First-principles data

LuWO4 (space group C2/c) by DFT-PBEsol → density of states within about 0.4 eV of the Fermi energy 0.470 states/eV per atom